Computed values

the reaction HCOOH* → COOH* + H* on Ru(10-15) precovered with 1.8 acac per nm², 1.69 nm² cell, acac: acetylacetonate by rev-vdW-DF2 (remark: this method missed its lab check on clean surfaces' barriers; any barrier to entering the layer is left out; the saddle is mainly another motion than the bond's breaking) => saddle-point energy with respect to the gaseous reactant -1.34 eV